Mg in an interstitial position in AlN (charge state q = 0) was studied in r2SCAN meta-GGA, where its minimum magnesium–nitrogen separation r$_{min}$ equals 1.99 Å, its k$_{stretch}$(Mg–N) for the nearest N equals 7.4 eV/Å², its interatomic distance r(Mg–N) to the 2nd through 3rd closest N atoms equals 2.18 Å, its Mg–N stretching force constant for the 2nd to 3rd nearest N atoms equals 1.0 eV/Å², its distance from Mg to each of its 4th through 5th closest N neighbors equals 2.27 Å and its radial spring constant between magnesium and the 4th to 5th closest nitrogen atoms equals 0.2 eV/Å².

Within DFT (PBEsol), Co [P6$_3$/mmc, hexagonal] (relaxed shear on the (0001) plane in the [1-100] direction at a fixed hydrostatic pressure of −2 GPa, stress and strain measured from equilibrium at that pressure) is found to have a shear component of the Cauchy stress at an imposed shear strain of 14% of 3.96 GPa.

Within harmonic transition-state theory on RPBE//rev-vdW-DF2, the reaction CoCp(CO)2* → Co(CO)2* + (Cp)* on Si-terminated CoSi2(111) precovered with 6.1 I per nm² (surface cell area 1.49 nm²) (remark: the layer rearranges into a higher form than its reference, and a lower one may exist; the search may have missed a lower arrangement of the layer; a lower path may have been missed; only an estimate, as no saddle converged; may be too fast, as any rise to the separated fragments isn't counted; DFT didn't follow the whole path) is found to have a log10 of the unblocked reaction probability per gas-surface encounter at 300 °C (no blocking by the layer) of -38.5.

The reaction O-H* + InMe3 → O-InMe2* + CH4 (first ligand exchange) on (0001) surface of β-Si$_3$N$_4$ covered with OH (6.0 nm⁻²) and NH (6.0 nm⁻²) (1.50 nm² supercell) was studied in RPBE//r2SCAN+rVV10 (remark: not checked against measurements), where its reactant E$_{ad}$ (negative for exothermic adsorption) equals 0.14 eV, its energy of reaction ΔE$_r$ (reactants and products both separated) equals -1.06 eV, its reaction energy from separated reactants to separated products at the most favorable site found equals -1.00 eV, its energy change on going from infinitely separated reactants to surface-bound products, before any desorb equals -0.93 eV and its gaseous product desorption energy equals -0.13 eV.